## Y/Sb co-substituted rutile TiO2 (1 Y and 1 Sb per 8 f.u., each replacing one Ti), lowest-energy configuration found, relaxed to zero stress, space group C2/m
r2SCAN+rVV10 results
remark: not checked against measurements
max. O displacement from ideal site: 0.25 Å

## bare Cu(111), reaction TaCl5 → TaCl4* + Cl* at a full inhibitor layer of aniline (bound by aniline → C6H6N* + ½ H2; 5.4 per nm²), 1.48 nm² cell, gas at 10 Pa
transition-state theory on rev-vdW-DF2//r2SCAN+rVV10 results
remark: not checked against measurements; a surface atom is drawn up, over an unknown barrier; from a constrained structure, not a true saddle; its electronic state is in doubt; with estimated vibrations
Arrhenius activation energy for reaction from the adsorbed state (400 °C): 2.47 eV
decadic logarithm of the rate coefficient in s⁻¹ for reaction out of the adsorbed state at 400 °C: -5.7
log10 of the reactive uptake coefficient at 400 °C: -20.8

## boron impurity at the CSL Σ3 (112)[1-10] symmetric tilt boundary in face-centred cubic iridium, 1 solute atom per 0.72 nm²
DFT (PBEsol) results
remark: only its sign in r2SCAN was checked against measurements
effect of solute on work of separation, per solute atom, Rice-Wang (positive = cohesion-enhancing, negative = embrittling), ground-state solute site on either fracture surface: -0.35 eV

## cubic RuTi (Pm-3m), cobalt replacing ruthenium, rich conditions defined by equilibrium with the elemental solids or by vacancy formation energies falling to zero, other intermetallic or compound phases disregarded
DFT (r2SCAN) results
remark: not checked against measurements
dissolution energy of Co from bulk Co (Ru-rich): 1.01 eV
dissolution energy of Co from bulk Co (Ti-rich): -0.68 eV

## bare W(110), reaction MoCl5 → MoCl4* + Cl* at a full inhibitor layer of acetic acid (bound by AcOH → C2H3O2* + ½ H2; 7.4 per nm²), less one molecule per cell,, 1.48 nm² cell
r2SCAN+rVV10 results
remark: not checked against measurements; the adsorbed precursor is ionized, so this holds only at about one per cell; the inhibitors move aside, over an unknown barrier
activation barrier from the adsorbed state: 1.07 eV

## wurtzite gallium mononitride, complex of phosphorus replacing nitrogen and a nitrogen-site vacancy, spin-1/2 center with charge 0, near-Cs symmetry
DD-PBE0 on HSE06 geometries results
net unpaired spin on all gallium atoms combined: 0.64 electrons
net unpaired spin on all nitrogen atoms combined: 0.37 electrons
net unpaired spin on all phosphorus atoms combined: 0.00 electrons

## hexagonal close-packed elemental ruthenium, r²SCAN geometry
hybrid DFT (HSE06) results
G/A (ballistic) across (0001): 1.68 ×10¹⁵ S/m²
G/A (ballistic) across (10-10): 1.40 ×10¹⁵ S/m²
G/A (ballistic) across (11-20): 1.45 ×10¹⁵ S/m²
G/A (ballistic) across (10-11): 1.60 ×10¹⁵ S/m²

## dangling orbital on arsenic coordinated by two Ga and one Al in the vicinity of the interface that Al2O3 forms with the As-terminated (001) surface of GaAs, 1.0 Å into the GaAs from interface 2, the lower As-terminated (001) face of GaAs against Al2O3, total charge +1, reaction: among the atoms of As-H + H in a bond of the channel, a step that breaks As-Al and As-H and forms As-H and Ga-As
HISS + transition-state theory with a kT/h prefactor results
remark: one path at one site in one model; a more direct path may be much lower; not checked against measurements
log10 of the forward rate constant (s⁻¹) from the ZPE-corrected barrier at 125 °C: 4.1
log10 of the forward rate constant (s⁻¹) from the ZPE-corrected barrier at 400 °C: 7.9
log10(k_rev/s⁻¹) with zero-point energy correction at 125 °C: -9.0
log10(k_rev/s⁻¹) with zero-point energy correction at 400 °C: 0.2

## monoclinic ZrO2(001) on amorphous SiO2, Si atom (bonded to 4 O at 1.60 to 1.62 Å; 5.8 Å into the amorphous SiO2 from the interface) in a stack
HSE06 ΔSCF results
remark: atoms' shifts narrowly missed their lab check; one small model of the interface; the frozen core made Si's shifts 12% too large in test molecules
ΔEB(Si 2p) referenced to the average line position inside the a-SiO2 layer: -0.17 eV

## amorphous InGaZnO_x (In/Ga/Zn molar ratio 1/1/4), O atom (bonded to 3 In and 1 Zn; 3.16 Å from the defect) at an O vacancy holding one H (charge -1; as H on metal; the missing O was bonded to 4 Zn; nearest metals Zn at 1.5 Å, Zn at 1.7 Å, In at 2.1 Å, Zn at 2.7 Å and Zn at 3.3 Å)
DFT (r2SCAN) results
remark: not checked against measurements; a learned potential made the glass; it may ionize in a larger cell; metals trap two of the electrons, and in HSE06 such forms are almost never as stable as charge +1; without the cell's charged background, about 0.2 eV higher per unit of positive charge; with the core hole its sign may differ
initial-state O 1s core-level binding energy shift relative to the O average in the defect-free film: -0.37 eV
ΔEB(O 1s, initial state) with respect to the same site in the defect-free cell: -0.43 eV

## zinc-blende gallium monoarsenide (F-43m), yttrium replacing gallium, neutral, defect concentration 1 × 10²⁰ cm⁻³
r2SCAN + T-matrix and Boltzmann transport results
remark: this method missed its lab check
reduction in lattice thermal conductivity at 300 K: 50 %
excess thermal resistivity at 300 K: 23 m K/kW

## an adatom of S on free-standing monolayer MoS2 (2H) under 4% biaxial tension
r2SCAN+rVV10 results
remark: not checked against measurements
binding energy of the free neutral atom to the sheet (positive if bound): 2.09 eV

## Wulff shape of antipolar orthorhombic (Pbca) ZrO2, long axis a, bare, built from the faces (001), (010), (011), (100), (201), (210), (211)
r2SCAN+rVV10 results
remark: not checked against measurements
area share of the (211) faces: 89 %
area share of the (100) faces: 3 %
area share of the (001) faces: 3 %
area share of the (010) faces: 4 %
area share of the (011) faces: 0.0 %
area share of the (201) faces: 2 %

## the intermediate in the aqueous cleavage of the Ge-Si bond of Ge(GeH3)(SiH3)(OH)-SiH3 (a cluster model of SiGe) by F⁻, 3 further explicit waters, etchant at 1 mol/L, direct path with no adduct; at this point: with the bond broken and a new group on the center
ωB97M-V/SMD//B3LYP-D4 results
WBI(Ge–Si_leaving): 0.08
charge of the central Ge in Knizia's intrinsic atomic orbital scheme: 0.90 e
IAO charge q(Si) of the leaving atom: -0.29 e
Wiberg index of the Ge–F bond just formed: 0.54

## H atom loss from gaseous Ru(O)H2 to form Ru(O)H
B2GP-PLYP-D3(BJ)//ωB97X-D3(BJ) results
remark: not checked against measurements
bond cleavage energy at 0 K: 2.72 eV

## α-quartz SiO2(0001) with 9.7 F per nm², etch step (*O)2SiF2 + CF2(g) → (*O)SiF2-CF2-*O (CF2 inserting into the Si-O back bond), 1.44 nm² cell
r2SCAN+rVV10 results
Si-C distance at the transition state (a bond that the reaction forms): 1.88 Å
O-C distance at the transition state (a bond that the reaction forms): 1.65 Å
silicon–oxygen separation in the transition state for the bond that breaks: 1.89 Å
lower limit for the imaginary reaction-coordinate frequency of the activated complex: 231 cm^-1

## cleavage of CH2CN* into CH2* and CN* on IrSi(011) terminated by Si (axis convention b < a < c)
RPBE//rev-vdW-DF2 results
remark: the barrier may be far too high, as the path may not begin at the reactant's lowest pose
forward barrier Ea,fwd, referenced to the adsorbed reactant: 1.66 eV

## F adatom on bare TiN(111), Ti-terminated
RPBE results
remark: the same calculation in r2SCAN+rVV10 missed its lab check on barriers; the program warned about an electronic state; the slab's magnetism may be an artefact
hopping barrier along the easiest diffusion direction: 0.275 eV

## amorphous InGaZnO4 cooled from the melt at 270 K/ps, 12 O atoms (those within 4 Å of the defect) at an O vacancy holding one H (charge -1; as H on metal; the missing O was bonded to 1 In and 2 Ga; nearest metals Ga at 1.7 Å, Ga at 1.8 Å, In at 2.5 Å, Ga at 3.4 Å and Zn at 3.4 Å)
DFT (r2SCAN) results
remark: not checked against measurements; a learned potential made the glass; metals trap two of the electrons, and in HSE06 such forms are almost never as stable as charge +1; includes a lasting rearrangement of the glass; without the cell's charged background, about 0.2 eV higher per unit of positive charge
mean initial-state chemical shift in O 1s binding energy with respect to the same sites in the defect-free host: -0.03 eV

## SiO2 on (001)-oriented Si0.5Ge0.5 strained to match the silicon lattice, O atom (bonded to 2 Si at 1.57 to 1.75 Å with an angle of 136°; 2.3 Å from the defect's centre; 3.1 Å into the amorphous SiO2 from the interface) at interstitial H (charge -1; 4.5 Å into the amorphous SiO2 from the interface) in a stack
hybrid DFT (HSE06) results
remark: one small model of the interface; the alloy is an ordered stand-in
ground-state O partial charge from intrinsic atomic orbitals: -0.94 e

## AlN in the flat-layer P6_3/mmc-type hexagonal structure (planarity imposed), with Mg on 12.5% and Hf on 12.5% of cation sites, zero stress, one Al36Mg6Hf6N48 special quasirandom structure (SQS)
DFT (PBEsol) results
remark: not checked against measurements
lattice parameter a: 3.390 Å
c-axis lattice constant: 4.251 Å

## Cl loss from SiHCl3* to give SiHCl2* and Cl* on Si-terminated C49-TiSi2(021) (a axis shortest, b axis longest)
harmonic transition-state theory on r2SCAN+rVV10//rev-vdW-DF2 results
remark: the same calculation in rev-vdW-DF2 missed its lab check on barriers; a lower path, on which other bonds change too, may exist; the saddle is mainly another motion than the bond's breaking; further bonds break past the saddle
log₁₀ of the forward rate constant kf (s⁻¹) at 200 °C: 7.2
log₁₀ of the forward rate constant kf (s⁻¹) at 300 °C: 8.0
log₁₀ of the forward rate constant kf (s⁻¹) at 400 °C: 8.6
log10 of the reverse reaction rate per site in s⁻¹ at unit coverages and 300 °C: -3.1
common logarithm of the reaction probability per molecule striking the surface from the gas at 300 °C: -5.2

## V_O defect in amorphous In-Ga-Zn oxide, In/Ga/Zn = 1/4/1, simulation cell of 174 atoms, sample ID 2
DD-PBE0 results
remark: a learned potential made the glass; not checked against measurements
long-range migration barrier from the lowest-energy site, charge state +2: 1.34 eV

## pristine p(2×2)-reconstructed Si(100) with buckled dimers, P atom (bonded to 3 H, and to Si of the surface) of intact adsorbed PH3, adsorption density 0.85 nm⁻²
r2SCAN ΔSCF on r2SCAN+rVV10 geometries results
remark: not checked against measurements
P 2p3/2 BE shift from P with 3 bonded H neighbors in PH3 vapor: -0.06 eV
P 2p3/2 binding-energy shift excluding final-state relaxation, relative to P coordinated to 3 H in gaseous PH3: 2.80 eV
screening contribution to the P 2p3/2 binding energy shift with respect to P bound to 3 H atoms in gaseous PH3: -2.86 eV

## the aqueous equilibrium [Sn(H2O)5]²⁺ + C2O4²⁻ ⇌ [Sn(C2O4)(H2O)2] + 3 H2O, ligand, in any protonation state: oxalate
LC-ωPBE-D3(BJ)/SMD//B3LYP-D4 with no outer waters results
remark: the same calculation in ωB97M-V/SMD missed its lab check; the method's mean absolute error on like measurements is 8.8 log units
log stability constant (log₁₀ K) at 25 °C: 22.5

## CH3I* → CH3* + I* on Al/Sc-terminated Al3Sc(111)
harmonic transition-state theory on rev-vdW-DF2 results
remark: this method missed its lab check on barriers
log₁₀ of the forward rate constant kf (s⁻¹) at 200 °C: 6.2
log₁₀ of the forward rate constant kf (s⁻¹) at 300 °C: 7.3
log₁₀ of the forward rate constant kf (s⁻¹) at 400 °C: 8.2
log10 of the reverse reaction rate per site in s⁻¹ at unit coverages and 300 °C: -5.5
common logarithm of the reaction probability per molecule striking the surface from the gas at 300 °C: -1.2

## acid dissociation [Sb(C4H4O6)(OH)(H2O)] ⇌ [Sb(C4H3O6)(OH)]⁻ + H2O + H⁺ in aqueous solution, ligand, in any protonation state: L-tartrate
ωB97M-V/SMD//B3LYP-D4 with no outer waters and a literature proton hydration energy results
remark: this method missed its lab check; the method's mean absolute error on like measurements is 4.1 log units
−log Ka at 25 °C: 1.8
ΔG° of reaction at 25 °C: 10.6 kJ/mol

## free-standing monolayer PdS2 (pentagonal)
G0W0 from r2SCAN results
calculated band gap, Eg: 2.49 eV

## an O vacancy near the interface of amorphous SiO2 on amorphous InGaZnO4 (model 2), 5.7 Å into the amorphous SiO2 from interface 2, at a site bonded to 2 Si
DFT (r2SCAN) results
remark: one site in one model; one charge is only metastable; the same calculation in HSE06 missed its lab check
E(+2/0) − EV, with EV of amorphous InGaZnO4: 1.75 eV

## amorphous In-Ga oxide (In:Ga = 1:5), Ga atom (bonded to 4 O; 3.71 Å from the defect) at an O vacancy holding one H (charge +1; as H on metal; the missing O was bonded to 1 In and 2 Ga; nearest metals Ga at 1.8 Å, In at 2.2 Å, Ga at 2.3 Å, Ga at 3.4 Å and Ga at 3.7 Å)
DFT (r2SCAN) results
remark: such values missed their lab check; a learned potential made the glass
⁷¹Ga C_Q: 23.0 MHz
quadrupolar asymmetry: 0.65

## the gas-phase reaction WF6(PMe3) → WF6 + PMe3
a collision-limit estimate on CCSD(T)//PBE0-D3(BJ) results
remark: not checked against measurements
maximum possible log10 k∞ at 200 °C, k∞ in s⁻¹: 12.0
maximum possible log10 k∞ at 300 °C, k∞ in s⁻¹: 13.0

## an N vacancy near the interface of Si3N4 on the polar faces of Al0.25Ga0.75N, 5.8 Å into the Al0.25Ga0.75N from interface 2, the N face, (000-1), of Al0.25Ga0.75N against Si3N4, at a site bonded to 2 Al + 2 Ga
hybrid DFT (HSE06) results
remark: one site in one model; this method missed its lab check
thermodynamic charge-state transition energy (+3/+2) from the valence band top of Al0.25Ga0.75N: 0.87 eV
trap depth below the Al0.25Ga0.75N conduction band edge, +3/+2 transition: 2.85 eV
E(+3/+2) − EV, with EV of amorphous Si3N4: 0.47 eV
CTL (+3/+2) depth below the a-Si3N4 CBM: 3.97 eV
thermodynamic charge-state transition energy (+2/+1) from the valence band top of Al0.25Ga0.75N: 0.91 eV
trap depth below the Al0.25Ga0.75N conduction band edge, +2/+1 transition: 2.81 eV